Pd2YSi2 (space group I4/mmm), (112) surface by r2SCAN+rVV10 -> E_vac − E_F 4.41 eV
GaSc4Te3 (space group P2/c), (011) surface by DFT (r2SCAN) -> E_vac − E_F 3.47 eV
Pd6CuSb (space group C2/m), (112) surface by DFT (r2SCAN) -> E_vac − E_F 4.93 eV
Pd4EuPr (space group F-43m), (100) surface by DFT (r2SCAN) -> E_vac − E_F 3.11 eV
Ga4Rh2Sc5 (space group Pbam), (111) surface by DFT (r2SCAN) -> E_vac − E_F 3.51 eV
GaPdLa (space group Pnma), (101) surface by DFT (r2SCAN) -> E_vac − E_F 2.59 eV
antiperovskite InNi3N, (310) surface, nonmagnetic calculation by DFT (r2SCAN) -> E_vac − E_F 4.57 eV
Lu6N5 (space group C2/m), (131) surface by DFT (r2SCAN) -> E_vac − E_F 2.29 eV
TiHfAs (space group I4/mmm), (001) surface by DFT (r2SCAN) -> E_vac − E_F 2.94 eV
Hf3Si (space group P4_2/n), (001) surface by r2SCAN+rVV10 -> E_vac − E_F 4.04 eV
Cr2Mn3Ga (space group P4/mmm), (103) surface by DFT (r2SCAN) -> E_vac − E_F 4.55 eV
Ni3Fe2 (space group C2/m), (20-1) surface by DFT (r2SCAN) -> E_vac − E_F 3.95 eV